First-principles data

Task: estimate the r2SCAN with a full core hole result for the O atom (of those within 4 Å) whose 1s level changes most at an O vacancy (charge +2) in In-Ga-Zn oxide (amorphous, 2:1:3 metal atomic ratio) (remark: such values missed their lab check; a learned potential made the glass; some sites include a lasting rearrangement of the glass).
Answer: mean E_onset at the O K edge (7 sites bonded to 1 In + 3 Zn, threshold 0.25 Mb, broadening 1 eV, calibrated to expt. ZnO peak) 531.60 eV, mean O K-edge centroid energy for 30 sites (528–548 eV window, 1 eV broadening, calibrated against the experimental ZnO peak) 538.46 eV, normalized first moment of the O K-edge XAS over 528–548 eV (1 eV broadening, energy axis aligned to the experimental ZnO peak, lowest of 30 sites) 537.88 eV, centroid energy E_c of the O K-edge X-ray absorption spectrum (integration window 528–548 eV, 1 eV broadening, measured ZnO peak as energy calibrant, largest value for 30 sites) 539.00 eV, 1σ spread of the O K-edge absorption centroid over 30 sites 0.26 eV and E_centroid (O K-edge XAS, 528–548 eV, 1 eV broadening, calibrated to expt. ZnO peak, avg. of the 3 sites bonded to 3 In + 1 Zn) 538.25 eV

Task: estimate the HSE06 hybrid DFT result for Mg on In's site next to Mg on In's site in bixbyite In2O3 in Ia-3 (charge -1, spin 1/2, on the In site with 6 O at a mean 2.18 Å and the In site with 6 O at a mean 2.19 Å, about C1 symmetry, nucleus: In with 5 O at 2.11 to 2.20 Å, 2.56 Å from the atom with the most spin) (remark: this charge is never the stable one; the isotropic part lacks core polarization).
Answer: smallest-magnitude principal value of the ¹¹⁵In hyperfine tensor -219 MHz, A(¹¹⁵In) principal value (second largest in magnitude) -224 MHz and ¹¹⁵In hyperfine A-tensor eigenvalue with the largest absolute value -225 MHz

Task: estimate the optB88-vdW//rev-vdW-DF2 result for CH2CO adsorbed on Si-terminated MnP-type RhSi(011) (axes b < a < c) precovered with 15.2 Si per nm² (1.58 nm² cell) (remark: the same calculation in rev-vdW-DF2 missed its lab check on clean surfaces).
Answer: binding energy to the surface (negative if bound) -1.96 eV and ΔE_ads relative to the clean surface (positive = weaker adsorption) -0.33 eV

Q: What does r2SCAN+rVV10//rev-vdW-DF2 give for Mo(N(CH3)2)4* ⟶ Mo(N(CH3)2)3* + N(CH3)2* over Mo(110) with preadsorbed Si at 11.4 atoms nm⁻² (surface cell area 1.75 nm²) (remark: the same calculation in rev-vdW-DF2 missed its lab check on clean surfaces' barriers; includes a transfer of charge that depends on the cell, and is probably overstated; the surface itself rearranges; DFT didn't follow the whole path)?
A: The activation barrier relative to the adsorbed reactant is 0.26 eV.